Simulation summary

Task: estimate the PBE result for a Sb_Ge center (site 1 of 2) in Ge1 N4 Si1 Sn1 (No. 6) (1-in-4 replacement).
Answer: lattice parameter a 8.359 Å, length of lattice vector b 3.191 Å, unit-cell parameter c 8.248 Å, mean distance between the dopant and its 4 nearest neighbours 2.051 Å and relative change in mean atomic volume 2.675 %